InSe: monolayer InSe with 2 O and 1 H added, and 1 In and 1 Se removed, structure fe48e6
functional: r2SCAN meta-GGA
energy from the start: -0.37 eV

BiI3 in P-31m
functional: HSE06+D3
calculated band gap: 2.77 eV
experimental value: BiI3 (R-3): band gap 1.67 eV

AcBO3 in P21/m, (110) surface
functional: r2SCAN+rVV10
surface energy: 0.80 J/m²

Zr2RePd in Fm-3m, compare: structure
functional: LDA against the same structure
energy in LDA above the lower structure in its try's report: 41 meV per atom

BaY2Ga6 in P6/mmm
functional: DFT (PBE)
calculated band gap: 0.00 eV

GdOCl in P-6m2
functional: r2SCAN meta-GGA
formation energy: -3.16 eV per atom
experimental value: GdOCl (P4/nmm): formation enthalpy -979 kJ/mol (298 K)

(10-10)-oriented Hg2CdCl6 surface in P-31m
functional: r2SCAN+rVV10
surface energy: 0.25 J/m²

Rh6PbP4 in P-6m2
functional: DFT (PBE)
density: 9.81 g/cm³
energy above competing phases: 101 meV/atom
cohesive energy: 5.24 eV/atom
states at Fermi level: 0.58 per eV per atom

NaHoCl4 in P2/c
functional: r2SCAN+rVV10
formation energy: -2.51 eV per atom

silver indium diphosphate in P21/c
functional: r2SCAN meta-GGA
hole self-trapping energy: 1.07 eV
depth of the self-trapped hole's level: 2.17 eV

Th4Rh4PbSn in Pmmm
functional: r2SCAN meta-GGA
calculated band gap: 0.00 eV

(010)-oriented BaBe2Se3 surface in Cmcm
functional: r2SCAN+rVV10
surface energy: 0.40 J/m²

RaCuN in Cmcm
functional: HSE06 hybrid DFT
calculated band gap: 0.12 eV

LaAlI in P-3m1
functional: vdW-DF-cx
exfoliation energy: 14.6 meV/Å²

(01-11)-oriented yttrium oxyselenide surface in P-3m1
functional: r2SCAN meta-GGA
surface energy: 0.70 J/m²

HfN on nitride planes Al·Al·Ga·Al·Ga·Al·Ga on GaN at −2% strain, In in channel plane 4
functional: DFT (PBEsol)
remark: planes in order from the GaN
sheet density: 14.5 10¹²/cm²
mean barrier height: 1.15 eV
least buckling of a nitride plane: 0.59 Å
depth of the electron gas: 7.89 Å
subband splitting: 1.06 eV